KAlS2 (C2/c), (001) surface, 7.6 Å film; DFT (LDA); VBM depth below vacuum 5.53 eV
triclinic Sn3PtS4Se4 (P1), neutral vacancy on the S sublattice (VS) (site 2 of 4), 24-atom supercell, elemental reference states; rVV10; formation energy E_f 1.84 eV
trigonal ordered TaWS0.5Se3.5 (P3m1), neutral S self-interstitial (S_i), supercell size: 36 atoms; r2SCAN+D3(BJ); DOS within ~0.4 eV of EF 0.360 states/eV per atom
monoclinic Rb2CuAgZn2S4 (C2/m); hybrid DFT (HSE06); formation energy from the elements -0.87 eV/atom
hexagonal thallous phosphate (Tl3PO4) (P6_3); TASK; calculated largest eigenvalue gap in the neighborhood of the Fermi level 4.324 eV; calculated E_LUMO − E_HOMO 4.324 eV
orthorhombic CsPbCl3 (Pnma), Al substituting for Pb, 12.5% Al; DFT (PBEsol); a-axis lattice constant 7.805 Å; length of lattice vector b 10.99 Å; lattice constant c 7.741 Å; mean dopant–neighbour distance over the 6 closest atoms 2.449 Å; change in average atomic volume -3.369 %
TiW4 (I4/m), (110) surface, 10.0 Å film; r2SCAN+rVV10; DOS within ~0.2 eV of EF 0.849 states/eV per atom
monoclinic PtV2Se6 (platinum vanadium selenide) (C2/m), neutral vanadium self-interstitial, 27-atom supercell, elemental reference states; rVV10 (remark: doubtful); formation energy E_f -0.56 eV
tetragonal Ti-Mo-Pt compound TiMo2Pt (P4_2/mmc), neutral vacancy on the Ti sublattice (VTi), 32-atom supercell, elemental reference states; r2SCAN+SOC (remark: doubtful: it includes the strain energy of another functional's geometry); formation energy E_f 2.37 eV
triclinic SnPb5O8 (tin lead oxide) (P-1); r2SCAN+rVV10; mean atomic volume 17.7 Å^3/atom
cubic Ti-Ru-Rh compound Ti2RuRh (110) surface (Fm-3m), 8.6-Å-thick slab; DFT (r2SCAN); DOS within ~0.2 eV of EF 0.591 states/eV per atom
orthorhombic Ag6SnSb (silver tin antimonide) (Pmm2); GAM; calculated bandgap 0.00 eV
orthorhombic Pd5Si (palladium silicide) (Cmcm); r2SCAN+rVV10; DOS within ~0.4 eV of EF 0.642 states/eV per atom
tetragonal Ti-Ru-Zn compound TiRuZn (I4mm), neutral Zn-on-Ru antisite defect (ZnRu), 27-atom supercell, elemental reference states; MACE-MPA-0 (machine-learned potential); formation energy E_f 0.98 eV
GaAl3BAs5 (R3m), (11-20) surface, 7.8 Å film; DFT (LDA); electron affinity (EA) 4.48 eV
monoclinic K2SrCd2O4 (potassium strontium cadmium oxide) (C2/m); DFT (PBEsol); G_VRH 26.95 GPa; Young's modulus (Voigt–Reuss–Hill average) 68.26 GPa; VRH Poisson's ratio 0.267; longitudinal acoustic velocity (polycrystalline average) 4.303 km s⁻¹; vt (polycrystal) 2.428 km s⁻¹
tetragonal Ti-Ta compound TiTa (101) surface (P4/mmm), 10.3-Å-thick slab; DFT (r2SCAN); E_surf 2.51 J m-2
orthorhombic V-Ru compound V3Ru (001) surface (Cmcm), 10.4-Å-thick slab; DFT (PBEsol); DOS within ~0.2 eV of EF 0.962 states/eV per atom
MgTi3O6 (R-3); SevenNet-l3i5 (machine-learned potential); lowest zone-center optical phonon frequency (negative if imaginary) 159.3 cm-1
monoclinic AsS2 (P2_1), Si dopant on a S site (SiS) (site 1 of 8), 1 of 16 replaced; PBEsol+D3(BJ) (remark: doubtful: it includes the strain energy of another functional's geometry); substitution energy 1.73 eV
rhombohedral ordered BaCdPBr0.25Cl0.75 (R3m); PET-MAD-S 1.6+D3(BJ) (machine-learned potential); bulk modulus B 29 GPa
trigonal InBi4Se7 (indium bismuth selenide) (P-3m1), neutral vacancy on the Bi sublattice (VBi) (site 2 of 2), 36-atom supercell, elemental reference states; rVV10; formation energy E_f 2.42 eV
tetragonal Ba3NiN2O (P4/mmm), neutral Ba self-interstitial (Ba_i), supercell size: 28 atoms; r2SCAN+rVV10; calculated E_LUMO − E_HOMO 0.130 eV
trigonal Ti-Ag-Cu compound Ti2AgCu3 (11-20) surface (P3m1), 8.1-Å-thick slab; MACE-MPA-0 (machine-learned potential); E_surf 1.12 J m-2